We ran r²SCAN on Mg4P6ON12 in I-43m and found that its electron effective mass for density of states calculations is 0.62 m_e, its conduction band effective density of states Nc at room temperature is 1.2e+19 cm^-3, its splitting between the lowest and second-lowest conduction bands is 1.20 eV, its mh is 3.8 m_e, its mdh* is 12 m_e and its effective DOS Nv (T = 300 K) is 1.1e+21 cm^-3.
When In2Rh3Mg in Cmmm is calculated with r²SCAN, the mean atomic volume is 16 Å³ per atom.
We ran r²SCAN on Ag5As in Amm2 and found that its Ag 4d partial density of states at the Fermi level per eV per Ag atom is 0.040, its As 4s partial density of states at the Fermi level per eV per As atom is 0.044 and its As 4p partial density of states at the Fermi level per eV per As atom is 0.49.
We ran r²SCAN on Ca7HfN6 in Ibam and found that its hole effective mass along the c axis is 1.7 m_e, its effective mass of holes in the a direction is 2.5 m_e and its effective hole mass parallel to b is 2.6 m_e.